HSE06 gives a Cd substitutional on Be (CdBe) in wurtzite beryllium monoxide (remark: a charge may not be stable) a zero-phonon line for hole capture in charge state -1 of 8.07 eV, a relaxation energy for hole capture in charge state -1 of 1.26 eV, an average phonon energy for hole capture in charge state -1 of 97 meV, a lower bound on the Huang–Rhys factor S for hole capture in charge state -1 of 13.1, a classical energy barrier for hole capture by multiphonon emission at charge -1 of 9.15 eV and a vertical emission energy for radiative hole capture by the -1 state of 6.80 eV.

harmonic transition-state theory on rev-vdW-DF2 predicts that Ti(C6H6)2* → Ti(C6H6)* + C6H6* on C54-TiSi2(111) (Si-terminated) with 13.2 H/nm² preadsorbed (1.82 nm² cell) (remark: this method missed its lab check on clean surfaces' barriers; the surface itself rearranges; the layer rearranges into a lower form than its reference; the layer has a lower arrangement that the search missed; counts from the reactant's rearranged layer; the search may have missed a lower arrangement of the layer; may include a further rebuilding of the surface; DFT didn't follow the whole path; the saddle is mainly another motion than the bond's breaking; may be too fast, as any rise to the separated fragments isn't counted) has a log10 k_f(200 °C) in s⁻¹ of 4.0, a log10 k_f(300 °C) in s⁻¹ of 5.3 and a log10 k_f(400 °C) in s⁻¹ of 6.2.

HSE06-D3(BJ)//r2SCAN+rVV10 with a CCSD(T) cluster correction gives the etch step (*Si)2(*SiF)SiF + F(g) → (*Si)(*SiF)SiF2 + *Si• (F• breaking the Si-Si back bond) on silicon (100)-(2×1) with a single fluorine on each dimer atom (1.18 nm² cell) (remark: not checked against measurements; the path was followed in a higher electronic state) a reaction energy ΔE_r from the isolated reactants to the product of -3.53 eV.

HSE06 predicts that an O vacancy with added 2 H near the interface of SiO2 on the polar faces of Al0.25Ga0.75N (1.0 Å into the amorphous SiO2 from interface 1, the metal face, (0001), of Al0.25Ga0.75N against SiO2) (remark: one site in one model) has a total spin magnetisation in charge state +1 of 1 μB and a max. Hirshfeld spin per atom (Ga, q = +1) of 0.33 μB.

r2SCAN+rVV10 gives a C substitutional on Sb (CSb) in BiSbTe3 (space group P2/m) (an ordered alloy) an unpaired-electron count n_unp at a net charge of +1 of 0.0, an unpaired-electron count n_unp at a net charge of 0 of 1, an unpaired-electron count n_unp at a net charge of -1 of 0.0 and a m_loc(C), q = 0, PAW-sphere projection of 0.24 μB.

rev-vdW-DF2 predicts that the reaction Al(N(CH3)2)3* → Al(N(CH3)2)2* + N(CH3)2* on Al-terminated θ-CuAl2(001) precovered with 2.2 Me-amd per nm² (1.83 nm² cell, Me-amd: N,N'-dimethylacetamidinate) (remark: this method missed its lab check on clean surfaces' barriers; the layer has a lower arrangement that the search missed; the layer rearranges into a higher form than its reference, and a lower one may exist) has a ΔΔE_TS (covered − clean, each vs. gas phase) of 1.11 eV.

HSE06 gives the N–H complex (N_{O}–H_{i}) in alpha-quartz silicon(IV) oxide (space group P3221) (net spin 1 μB at charge +1 and 0 μB at charge 0) (remark: such values missed their lab check) a 0 K emission peak width (FWHM) for capture of a CBM electron by the +1 charge state of 0.73 eV.

r²SCAN gives an O atom (bonded to 3 Ga; 3.29 Å from the defect) at an O vacancy holding two H (charge +2; as one H on metal and a hydroxyl; the missing O was bonded to 2 Ga and 1 Zn; nearest metals Ga at 1.9 Å, Ga at 2.2 Å, Zn at 2.6 Å, Ga at 3.0 Å and Ga at 3.6 Å) in amorphous multicomponent oxide with In, Ga and Zn cations in a mole ratio of 1:4:1 (remark: such values missed their lab check; a learned potential made the glass) a ¹⁷O quadrupole coupling C_Q (eQV_zz/h) of 6.14 MHz and a quadrupole asymmetry parameter η of 0.30.

r2SCAN+rVV10 predicts that a perovskite cell of 8 CaTiO3 units with co-substitution of 1 Ca by Sr and 1 Ti by Hf (one quasi-random cell, stress-free, space group P1) (remark: not checked against measurements) has a mean calcium–ligand distance of 2.477 angstrom, a shortest Ca–X bond (X = any bonded atom) of 2.305 angstrom, a Ca effective coordination number of 7.6, a largest Ca displacement magnitude u_max from ideal positions of 0.30 angstrom, a mean strontium–ligand distance of 2.603 angstrom and a shortest Sr–X bond (X = any bonded atom) of 2.419 angstrom.

PBEsol on rescaled r2SCAN geometries predicts that a freestanding [111]-oriented nanowire, 0.57 nm in diameter, of AlOs (space group Pm-3m) (10 atoms per repeat, as Al5Os5) (remark: not checked against measurements; partly reconstructed from the ideal cut) has an energy ΔE above the bulk crystalline phase (T = 0 K) of 1.671 eV/atom and an energy relative to bulk, normalised to the nominal surface area (T = 0 K) of 2.86 J/m².

DD-PBE0 on HSE06 geometries gives the Zn–vacancy complex (ZnGa–VGa) in gallium mononitride (GaN) (charge -1, spin 3/2, about C1 symmetry, nucleus: Ga with 4 N at 1.93 to 1.95 Å, 5.16 Å from the atom with the most spin) an integrated spin magnetization in the atom's Voronoi volume of -0.002 electrons.

HSE06 (partly with r2SCAN force constants) + T-matrix and Boltzmann transport gives a F interstitial defect (F_{i}) in alpha-gallium sesquioxide (charge -1, no free-carrier scattering, 1e20 defects/cm³) (remark: the same calculation in r2SCAN missed its lab check on dopants that give free carriers; the defect's scattering is probably a little low) an average phonon-defect scattering rate at 1.5 THz due to force-constant changes only of 0.75 ns⁻¹, an average phonon-defect scattering rate at 2 THz due to force-constant changes only of 2.3 ns⁻¹, an average phonon-defect scattering rate at 3 THz due to force-constant changes only of 15 ns⁻¹, an average phonon-defect scattering rate at 4 THz due to force-constant changes only of 54 ns⁻¹, an average phonon-defect scattering rate at 6 THz due to force-constant changes only of 72 ns⁻¹ and an average phonon-defect scattering rate at 8 THz due to force-constant changes only of 110 ns⁻¹.